Calculated properties

[r2SCAN meta-GGA] Ca3 Fe4 La1 O12 (Cm, monoclinic): crystal density = 5.10 g/cm3, energy relative to the most stable decomposition products = -2 meV/atom, cohesive energy (E_coh) = 5.55 eV/atom, N(EF) = 0.09 per eV per atom
[r²SCAN+rVV10] Pd5Cl14 (C2/m): crystal density = 3.92 g/cm3, energy relative to the most stable decomposition products = 49 meV/atom, cohesive energy (E_coh) = 2.76 eV/atom